First-principles data

Task: estimate the rev-vdW-DF2 result for Ti(OMe)4 adsorbed on bare CoSi2(111), ending in a Si-Co-Si trilayer (0.91 intact molecules per nm²).
Answer: shortest bond from adsorbate Ti to surface Co 2.51 Å

Task: estimate the vdW-DF2 result for TiI4 adsorbed on bare Co(0001) (coverage 1.19 per nm², intact) (remark: partly dissociated, with a bond stretched by over 18%).
Answer: shortest bond from adsorbate Ti to surface Co 2.19 Å